Calculated properties

[DFT (PBEsol)] Li₂NSn₃Zr₃ (P6₃/mcm, no. 193): elastic shear modulus = 56 GPa, tensile modulus = 140 GPa
[DFT (r2SCAN)] IrLa₂O₆ (P2₁2₁2₁, no. 19): elastic shear modulus = 44 GPa, tensile modulus = 118 GPa